Calculated properties

Formula; Space group; System; Method; Remark; Electronic DOS in a window of about ±0.2 eV centered on the Fermi energy [states/eV per atom]
Ni3Al; Pmmn; (001) surface, 12.8 Å film; r²SCAN; -; 1.172
FrRbO4; C2/m; -; MS0; -; 2.007
Ti4InSbN2; P-6m2; (11-20) surface, 7.9 Å film; HSE06; -; 0.403
IrO2; P42/mnm; (100) surface, 11.2 Å film; r²SCAN; doubtful: the cells may differ in a second way, such as a distortion that only some of them made, so their differences needn't come from the stated change; 0.781